First-principles data

hexagonal InGaO3 [P63/mmc], Mg on Ga's site / r2SCAN with HSE06 band edges / ZPL energy for electron capture by the 0 charge state 2.02 eV / structural relaxation energy after a defect of charge 0 captures an electron 0.93 eV / average phonon energy for electron capture in charge state 0 56 meV / lower-bound Huang-Rhys factor for capture of an electron by the defect with charge 0 16.5 / classical energy barrier to non-radiative electron capture by the defect in charge state 0 0.32 eV / PL peak position for radiative electron capture by the 0 charge state 1.09 eV
fluoroperovskite CsCaF3, interstitial Cs, defect formation energy minimized over growth conditions / r2SCAN with HSE06 band edges (remark: further charges may be stable) / E_form at the VBM (q = +1) -2.83 eV / E_form at the VBM (q = -1) 15.11 eV
SrMg2As2 [P-3m1, no. 164], (0001) surface plane, Mg-terminated, with As beneath / r2SCAN+rVV10 / outward shift δz of outer Mg atoms with respect to mid-slab -0.15 Å
ZnV1.75Al0.25O4 [I41/a], random alloy / r2SCAN+U / enthalpy of mixing 5.9 meV per atom / symmetric Margules parameter W 0.187 eV per shared site / mass per unit volume 5.10 g/cm3 / excess volume relative to Vegard's law 0.1 %
ordered Mg0.125Zn0.875Se [F-43m, no. 216], Mg on the Zn site, 4b position, fractional coordinates 0.5, 0.5, 0.5, optimal growth conditions for forming the defect / r2SCAN with HSE06 band edges / defect formation energy E^f for a mid-gap Fermi level 0.04 eV
hexagonal ReB2 [P63/mmc, no. 194], (10-11) surface plane, B-terminated, with Re beneath / DFT (r2SCAN) / E_vac − EF 4.89 eV
ordered MgTe0.8Se0.2 [P3m1, no. 156], Se vacancy, 1b site (1/3, 2/3, 0.02) / r2SCAN+rVV10 with HSE06 band edges / ZPL energy for electron capture by the +1 charge state 1.37 eV / structural relaxation energy after a defect of charge +1 captures an electron 1.66 eV
rhombohedral LiTaO3, V_O-mediated N_O diffusion, +1 charge state / DFT (r2SCAN) (remark: this method missed its lab check) / barrier height for (0 0 1) in-plane migration 1.85 eV
Zr2Pt2GaSb [I-42d, no. 122], Ge atom occupying a Sb lattice site / hybrid DFT (HSE06) / (-/0) acceptor level above the valence band 0.04 eV / (-/0) acceptor level below the conduction band 1.36 eV
SrIrP [P213, no. 198], (111) surface plane, terminated by a half-occupied layer of Sr, with Ir beneath / DFT (r2SCAN) / E_vac − EF 3.55 eV
CdSiAs2 [P-4m2, no. 115], (100) surface plane, terminated by a half-occupied layer of SiAs, with CdAs beneath / DFT (r2SCAN) / mean in-plane tensile surface stress 1.0 N/m
Ba2Ni7F18 [P-1, no. 2], neutral Ni vacancy, Wyckoff position 2i (0.39, 0.28, 0.38), Ni-rich limit / r2SCAN+U / formation energy E_f 6.37 eV